First-principles data

Formula & Symmetry & System & Method & Result \\
\hline
BOF (boron oxyfluoride) & Pca2$_1$ & - & r2SCAN, of the electrons alone, at long wavelengths & birefringence 0.092; refractive index 1.474 \\
rock-salt lead(II) telluride & - & temperature: 300, bands: hse06, carriers: holes, doping: 19 & r2SCAN's bands fitted to HSE06's (with spin-orbit coupling) & band gap of the bands used, in HSE06 with spin-orbit coupling 0.20 eV \\
LaAg8Ga4 & I4/mcm & - & GGA-PBEsol & formation energy -0.17 eV/atom \\
SnTl$_2$TeS$_2$ (010) surface & Cmcm & - & r2SCAN+rVV10 & surface energy 0.18 J/m2 \\
Ga$_2$ZnGeAs$_4$ & I-42m & carriers: both & a model fitted to full electron-phonon transport (PBEsol, on bands fitted to HSE06's, with spin-orbit coupling) & best power factor with holes, as a mean over directions, by a model fitted to full matrix elements 29 μW/(cm K²) \\
NbLa$_2$BaN$_4$F & I4/mcm & - & r²SCAN & volume 16.6 Å³/atom \\
(PH$_4$)Br·3HF & R3 & - & r2SCAN+rVV10 & formation energy -0.91 eV/atom \\
Ti$_2$CaO$_5$ (021) surface & Cmcm & - & r²SCAN & ionization potential 5.92 eV \\
In$_3$Se$_2$ & R-3m & - & r2SCAN+rVV10 & density 6.33 g/cm³; energy above competing phases 40 meV/atom; cohesive energy 3.15 eV/atom; states at Fermi level 0.24 per eV per atom \\
Ir$_2$Os$_2$LaSrSi$_4$ & C222 & - & r²SCAN & formation energy -0.86 eV/atom \\
Cs3TaTe2S2 & Pnma & - & HSE & theoretical least direct gap 2.79 eV \\
KO$_2$ (potassium dioxide) & Cmce & - & HSE06+D3 & theoretical band gap 2.39 eV \\